Calculated properties

r2SCAN+rVV10 predicts that Ga2RuOS2 in P21/c has a computed energy gap of 0.00 eV.
r2SCAN gives CuAl3O5 in Cm a volume per atom of 9.6 Å3/atom.